{"compound": "SnO", "space_group": "Pmn21", "system": "+5.4% shear strain between [001] and [010]", "observed": "unstrained SnO (P4/nmm): band gap = 0.7 eV", "method": "HSEsol", "calculated VBM–CBM gap [eV]": 1.97}
{"compound": "Sc₃Sb₂Te", "space_group": "P-3m1", "method": "DFT-LDA", "near-Fermi-level density of states (DOS, window half-width ≈ 0.2 eV) [states/eV per atom]": 0.365}
{"compound": "Ca₂Ni₃As", "space_group": "R-3m", "system": "+2.4% shear deformation between [0001] and [11-20]", "method": "PBEsol+DMFT", "largest long-lived d-shell local moment in the paramagnetic state [Bohr magnetons]": 0.074, "largest instantaneous d-shell magnetic moment [Bohr magnetons]": 0.940, "m*/m_band": 1.261}
{"compound": "Hf2RuPdP2", "space_group": "I-42d", "method": "HLE16", "directionally averaged hole effective mass (harmonic mean) [mₑ]": 0.329}
{"compound": "KTlPb2Br6", "space_group": "R3", "method": "r2SCAN meta-GGA", "E_f [eV per atom]": -1.34}
{"compound": "ScYAsSb", "space_group": "R3m", "method": "DFT (PBEsol)", "E_f [eV per atom]": -1.28}
{"compound": "MgSc4Ir2", "space_group": "R-3m", "method": "optB86b-vdW", "near-Fermi-level density of states (DOS, window half-width ≈ 0.2 eV) [states/eV per atom]": 0.872}
{"compound": "Sc₃CoAg₂", "space_group": "P4/mmm", "system": "biaxially strained by +2.25% in the (001) plane", "method": "PBEsol+DMFT", "largest long-lived d-shell local moment in the paramagnetic state [Bohr magnetons]": 0.368, "largest instantaneous d-shell magnetic moment [Bohr magnetons]": 1.463, "m*/m_band": 1.203}